DFT results

| crystal | symmetry | case | method | remark | WF [eV] | expt. |
|---|---|---|---|---|---|---|
| ZrTaO4 | P21/c, no. 14 | (001) facet, thickness t = 5.3 Å | DFT-PBEsol | - | 4.21 | - |
| CaIrO3 | Pnma | (001) surface, 7.9 Å film | DFT-HSE06 | - | 5.06 | - |
| Rh4Pt | I4/m, no. 87 | (101) facet, thickness t = 9.7 Å | DFT-HSE06 | - | 4.73 | - |
| ZrIrAs | P-6m2, no. 187 | (11-20) facet, thickness t = 6.5 Å | DFT-r2SCAN | - | 4.03 | - |
| Ni2Ga2Al | P-3m1, no. 164 | (11-20) facet, thickness t = 6.0 Å | HISS+SOC | - | 4.82 | - |
| VSe2 (vanadium(IV) selenide) | - | I_Se center in a sheet, 12.5% I doping | PBEsol+SOC | doubtful | 4.95 | - |
| Nb2Co7 | C2/m, no. 12 | (001) facet, thickness t = 17.5 Å | DFT-r2SCAN | doubtful | 4.72 | - |
| WPt12 | Im-3, no. 204 | (001) facet, thickness t = 7.4 Å | DFT-r2SCAN | - | 5.59 | - |
| Ba2PoMnO6 | Fm-3m, no. 225 | (110) facet, thickness t = 8.7 Å | DFT-PBEsol | not the ground state | 4.02 | - |
| L12 zirconium trialuminide | Pm-3m, no. 221 | (111) facet, thickness t = 7.1 Å | TASK | - | 4.36 | ZrAl3 (phase not stated): work function = 3.31 eV (1400 K, approximate) |
| Co2PtAl3 | P4/mmm, no. 123 | (101) facet, thickness t = 10.7 Å | mBEEF | - | 3.96 | - |
| MgYZn | P-62m, no. 189 | (10-10) facet, thickness t = 19.3 Å | DFT-r2SCAN | - | 3.12 | - |
| TiNbC2 | P4/mmm | (110) surface, 4.4 Å film | DFT-r2SCAN | doubtful | 3.49 | - |
| FeAs4 | C2/m | (001) surface, 4.6 Å film | rev-vdW-DF2 | - | 4.82 | - |
| MnSi2 (manganese disilicide) | I4/mmm, no. 139 | (001) facet, thickness t = 14.6 Å | DFT-r2SCAN | doubtful | 4.84 | - |
| TiBi2 | Fddd, no. 70 | (100) facet, thickness t = 5.7 Å | DFT-r2SCAN | - | 4.36 | - |
| CoPt2Ni3 | Cm, no. 8 | (010) facet, thickness t = 6.6 Å | HISS | - | 4.42 | - |
| LaIrAl2 | R3m | (11-20) surface, 10.9 Å film | vdW-DF3-opt2 | - | 3.97 | - |
| WRu2Zn | P4/mmm, no. 123 | (110) facet, thickness t = 6.5 Å | DFT-PBEsol | - | 4.95 | - |
| BaZnGa | Pnma, no. 62 | (010) facet, thickness t = 9.7 Å | vdW-DF-cx | - | 1.78 | - |
| Rh3In | Pmmn, no. 59 | (100) facet, thickness t = 6.8 Å | rMS-RPBEl | - | 4.49 | - |
| Sc6Ag5Sn | - | (001) surface slab, roughly 7 Å in thickness, corresponding to a {110} face of the cubic parent | WC | - | 3.09 | - |
| YScCu2 | P4/mmm, no. 123 | (110) facet, thickness t = 9.4 Å | DFT-HSE06 | - | 3.35 | - |
| Ti3Bi | I4/mcm, no. 140 | (101) facet, thickness t = 11.8 Å | DFT-PBEsol | - | 4.03 | - |
| ScTi4Ir5 | P4/mmm, no. 123 | (101) facet, thickness t = 8.7 Å | DFT-PBEsol | - | 3.98 | - |
| WC-type hafnium monosulfide | - | (11-20) facet, thickness t = 10.1 Å | WC | - | 3.73 | - |
| ScNiAl | P-62m, no. 189 | (10-10) facet, thickness t = 11.8 Å | DFT-HSE06 | - | 3.49 | - |
| GeSiC2 | Ama2 | (100) surface, 13.2 Å film | DFT (LDA) | - | 4.89 | - |
| Ag2Cu5 | R-3m | (10-11) surface, 11.5 Å film | vdW-DF2 | - | 4.86 | - |
| RhCo | P-3m1, no. 164 | (11-20) facet, thickness t = 7.8 Å | HISS | doubtful | 4.29 | - |
| Po | Pm-3m | (311) surface, 5.0 Å film | DFT-PBEsol | - | 4.70 | - |
| NiIn2 | Fddd, no. 70 | (010) facet, thickness t = 11.7 Å | DFT-PBEsol | - | 4.11 | - |